When bis(ethylcyclopentadienyl)ruthenium adsorbed on a full inhibitor layer of ethanol (bound by EtOH + OH* → C2H5O* + H2O; 3.4 per nm²), less one molecule per cell, on OH-terminated a-MoO$_3$ (4.1 OH/nm²) as a model for molybdenum native oxide (1.46 nm² cell) is calculated with r²SCAN+rVV10 (remark: not checked against measurements; one patch of a glass that a learned potential made; the adsorbed precursor is ionized, so this holds only at about one per cell), the E$_{ads}$ of the molecule (negative = bound) is -1.24 eV. We ran optB88-vdW//r²SCAN+rVV10 on tricarbonyl(trimethylenemethane)ruthenium adsorbed on a full inhibitor layer of butanethiol (bound by BuSH → C4H9S* + ½ H2; 5.9 per nm²), less one molecule per cell, on clean Cu(100) (1.01 nm² cell) (remark: not checked against measurements; the reference layer relaxed to a lower form) and found that its E$_{ads}$ of the molecule (negative = bound) is -0.54 eV. When tetrakis(dimethylamido)hafnium adsorbed on a full inhibitor layer of butyltrihydroxysilane (bound by Si(nBu)(OH)3 → SiC4H11O3* + ½ H2; 5.1 per nm²), less one molecule per cell, on clean Ru(0001) (1.57 nm² cell) is calculated with rev-vdW-DF2//r²SCAN+rVV10 (remark: not checked against measurements; the reference layer relaxed to a lower form), the E$_{ads}$ of the molecule (negative = bound) is -0.53 eV. We ran r²SCAN+rVV10 on MoF6 adsorbed on a full inhibitor layer of bis(dimethylamino)dimethylsilane (bound by SiMe2(NMe2)2 → SiC6H17N2* + ½ H2; 2.0 per nm²), less one molecule per cell, on clean Mo(110) (1.54 nm² cell) (remark: not checked against measurements) and found that its E$_{ads}$ of the molecule (negative = bound) is -5.05 eV. We ran optB88-vdW//r²SCAN+rVV10 on tetraisopropoxohafnium adsorbed on a full inhibitor layer of butanethiol (bound by BuSH → C4H9S* + ½ H2; 6.1 per nm²), less one molecule per cell, on clean W(110) (1.48 nm² cell) (remark: not checked against measurements; the reference layer relaxed to a lower form) and found that its E$_{ads}$ of the molecule (negative = bound) is -1.05 eV. When tricarbonyl(trimethylenemethane)ruthenium adsorbed on hydroxylated rutile SnO2(110), with 4.7 terminal OH and 4.7 bridging OH per nm² (1.29 nm² cell) is calculated with HSE06-D3(BJ)//r²SCAN+rVV10 (remark: not checked against measurements; sensitive to the slab's thickness), the E$_{ads}$ of the molecule (negative = bound) is -0.61 eV. When (cyclopentadienyl)indium adsorbed on a full inhibitor layer of (dimethylamino)trimethylsilane (bound by SiMe3(NMe2) + H* → SiC3H9* + C2H7N; 2.7 per nm²) on a-Al$_2$O$_3$ with a surface OH coverage of 7.2 per nm² (1.11 nm² cell) is calculated with ωB97M-V//r²SCAN+rVV10 (remark: not checked against measurements; one patch of a glass that a learned potential made; the slab has a lower form), the E$_{ads}$ of the molecule (negative = bound) is -0.74 eV. We ran rev-vdW-DF2//r²SCAN+rVV10 on bis(cyclopentadienyl)cobalt adsorbed on amorphous HfO2 with 6.7 OH per nm² (1.19 nm² cell) (remark: not checked against measurements; one patch of a glass that a learned potential made) and found that its E$_{ads}$ of the molecule (negative = bound) is -0.90 eV.